First-principles data

[HISS] W, Y substitutional (YW), substitution level 1/32: density of states within about 0.4 eV of the Fermi level = 0.272 states/eV per atom
[EAM (force field)] CuNi in P63/mmc, #194: volume = 11.4 Å³/atom